Computed values

crystal & symmetry & system & theory & remark & result \\
\hline
tetragonal PdCoLaP$_2$(110) & P4/nmm, #129 & 4.1 Å thick film & HSE12 & doubtful & theoretical band gap 0.25 eV \\
trigonal Zn$_3$ZrY$_2$(10$\bar{1}$0) & P$\bar{3}$m1, #164 & 8.4 Å thick film & HSE & - & theoretical band gap 0.00 eV \\
monoclinic Sn$_4$Ni$_2$Pd(001) & C2/m, #12 & 10.1 Å thick film & GGA-PBEsol & - & workfunction 4.36 eV \\
monoclinic Sn$_2$HfS$_4$Se$_2$ & C2/m, #12 & 2D sheet, thickness of 3 layers & BEEF-vdW & - & E$_{vac}$ − E$_{CBM}$ 5.87 eV \\
rhombohedral Sn$_2$Ni$_3$Zr$_2$(11$\bar{2}$0) & R3m, #160 & 6.5 Å thick film & HSE & - & theoretical band gap 0.00 eV \\
orthorhombic Rh$_5$Ge$_2$Si(100) & Pbam, #55 & 10.7 Å thick film & HISS & - & theoretical band gap 0.00 eV \\
cubic Laves phase Co$_2$Nb & - & substitutional Mo impurity at the Nb site, substituted fraction x = 1/8 & GGA-PBEsol & - & density of states within about 0.4 eV of the Fermi energy 1.552 states/eV per atom \\
trigonal Al$_3$RhCu & P3m1, #156 & - & HSE & - & density of states within about 0.4 eV of the Fermi energy 0.196 states/eV per atom \\
Ru2Rh2Co5 & Imm2 & - & GGA-PBEsol & - & net spin moment 0.56 μB/atom \\
tetragonal MnPdSrGe$_2$ & I$\bar{4}$m2, #119 & neutral missing Pd atom, 25-atom supercell, elemental reference states & GGA-PBEsol & - & formation energy E$_f$ 1.86 eV \\
orthorhombic CV$_2$(001) & Pbcn, #60 & 7.5 Å thick film & r2SCAN+D3(BJ) & - & workfunction 3.31 eV \\
tetragonal AlIn$_2$MgSr & I$\bar{4}$m2, #119 & - & GGA-PBEsol & - & density of states within about 0.4 eV of the Fermi energy 0.281 states/eV per atom \\
Al2BAs3 & Imm2 & neutral B interstitial, 30-atom cell, from the pure elements & AM05 & doubtful: it includes the strain energy of another functional's geometry & formation energy E$_f$ 2.19 eV \\
trigonal WNbS$_2$Se$_2$ & P3m1, #156 & neutral interstitial W, 48-atom supercell, elemental reference states & r2SCAN+rVV10 & - & formation energy E$_f$ 5.30 eV \\
hexagonal Co$_3$Rh$_3$W$_2$ & P$\bar{6}$m2, #187 & neutral missing Rh atom, 24 atoms per supercell & HSE & - & density of states within about 0.4 eV of the Fermi energy 0.442 states/eV per atom; spin polarization near E$_F$ 0.83 %; net spin magnetization integrated over the cell 12.86 μ_B; max. atomic spin moment m$_s$ 1.937 μ_B \\
orthorhombic Mo$_5$V$_6$Ti(010) & Cmmm, #65 & 6.5 Å thick film & r²SCAN & - & density of states within about 0.2 eV of the Fermi energy 1.241 states/eV per atom \\
cubic Zn$_3$BeSe$_4$ & P$\bar{4}$3m, #215 & - & GGA-PBEsol & - & longitudinal acoustic velocity (polycrystalline average) 4.665 km s⁻¹; v$_t$ (polycrystal) 2.533 km s⁻¹; θ$_D$^el 305.6 K \\
monoclinic calcium metavanadate (CaV$_2$O$_6$) & C2/m, #12 & substitutional W impurity at the vanadium site, substituted fraction x = 1/6 & GAM & - & net spin magnetization integrated over the cell 0.999 μ_B; max. atomic spin moment m$_s$ 0.301 μ_B \\
trigonal CoAgCs$_2$I$_6$ & P$\bar{3}$m1, #164 & - & HSE & - & formation energy per atom -0.91 eV atom⁻¹ \\
Hf2Cr3Si & P63/mmc & - & r2SCAN+SOC & - & density of states within about 0.4 eV of the Fermi energy 0.870 states/eV per atom \\
rhombohedral PtRh$_2$Ir(11$\bar{2}$0) & R$\bar{3}$m, #166 & 5.4 Å thick film & MS0 & - & density of states within about 0.2 eV of the Fermi energy 1.832 states/eV per atom \\
Sc2InN3 & C2/c & neutral Sc vacancy (site 2 of 2), 36-atom cell & TM & doubtful: a missing or small moment may come from starting with too little spin, or none & theoretical largest gap near E$_F$ 1.741 eV \\
orthorhombic In$_2$RhMg & Cmcm, #63 & - & GGA-PBEsol & - & density of states within about 0.2 eV of the Fermi energy 0.376 states/eV per atom; Hill-averaged shear modulus G$_H$ 17.80 GPa; aggregate Young's modulus Y (VRH) 49.33 GPa; Poisson's ratio (Voigt–Reuss–Hill average) 0.386; longitudinal acoustic velocity (polycrystalline average) 3.564 km s⁻¹; v$_t$ (polycrystal) 1.537 km s⁻¹ \\
Sn2S3Se & P3m1 & Bi substituting for Se (site 2 of 2), 25% Bi & rev-vdW-DF2 & doubtful & net spin magnetization integrated over the cell 0.159 μ_B; max. atomic spin moment m$_s$ 0.040 μ_B \\
tetragonal NaPoSe$_2$ & I4$_1$/amd, #141 & - & PET-MAD-S 1.6 (machine-learned potential) & - & Hill-averaged shear modulus G$_H$ 20.58 GPa; aggregate Young's modulus Y (VRH) 52.91 GPa; elastic constant C$_{11}$ 104.3 GPa; elastic constant C$_{12}$ 21.05 GPa; elastic constant C$_{13}$ 12.36 GPa; elastic constant C$_{33}$ 75.84 GPa \\
rhombohedral V$_3$TiO$_6$ & R3m, #160 & substitutional Mg impurity at the vanadium site (site 1 of 3), substituted fraction x = 1/9 & r2SCAN+rVV10 & - & max. atomic spin moment m$_s$ 1.436 μ_B \\
Ta3Al & Cmcm & (001) surface, 4.7 Å film & HSE & - & workfunction 4.81 eV \\
tetragonal CoTa$_2$Hf$_2$Zr & I$\bar{4}$m2, #119 & - & GAM & doubtful: it includes the strain energy of another functional's geometry & ΔE$_{mix}$ vs. P4/mmm ZrHf$_4$Co and P4/mmm ZrTa$_4$Co 15.78 meV atom⁻¹ \\
Ag14InSn & P4/mmm & - & HSEsol & - & density of states within about 0.4 eV of the Fermi energy 0.249 states/eV per atom \\
orthorhombic ordered In$_{0.5}$Al$_{0.5}$N & Pmn2$_1$, #31 & neutral missing N atom (site 3 of 4), 32-atom supercell, elemental reference states & r2SCAN+D4 & - & formation energy E$_f$ 4.76 eV \\
orthorhombic WSi$_2$C$_3$(010) & Imm2, #44 & 14.3 Å thick film & r²SCAN & - & surface energy 1.43 J m-2 \\
cubic AgPd$_4$Sr & F$\bar{4}$3m, #216 & neutral missing Sr atom, 24 atoms per supercell & OFR2 & - & density of states within about 0.4 eV of the Fermi energy 0.604 states/eV per atom \\